{"formula": "MgCd4O5", "sg": "R-3m", "xc": "GGA-PBE", "crystal density [g/cc]": 7.150, "mean nearest-neighbor separation [Å]": 2.324, "a-axis lattice constant [Å]": 3.297, "c lattice constant [Å]": 41.01, "avg. NN distance at the Cd site (6 neighbors) [Å]": 2.379}
{"formula": "FePd₂Pt", "sg": "Pmmm", "xc": "GGA-PBEsol", "crystal density [g/cc]": 13.67, "mean nearest-neighbor separation [Å]": 2.664, "a-axis lattice constant [Å]": 2.702, "b [Å]": 3.826, "c lattice constant [Å]": 5.449, "avg. NN distance at the Pd site (12 neighbors) [Å]": 2.711}
{"formula": "HfZrSi₄N₆", "sg": "P3m1", "xc": "GGA-PBEsol", "crystal density [g/cc]": 6.194, "mean nearest-neighbor separation [Å]": 1.962, "a-axis lattice constant [Å]": 2.824, "c lattice constant [Å]": 18.09, "avg. NN distance at the Si site (6 neighbors) [Å]": 2.060}
{"formula": "CrN", "sg": "P63mc", "xc": "GGA-PBEsol", "crystal density [g/cc]": 6.958, "mean nearest-neighbor separation [Å]": 1.964, "a-axis lattice constant [Å]": 5.353, "c lattice constant [Å]": 5.078, "avg. NN distance at the Cr site (6 neighbors) [Å]": 2.003, "experiment": "CrN (fcc, Fm-3m): density = 6.12 g/cm³"}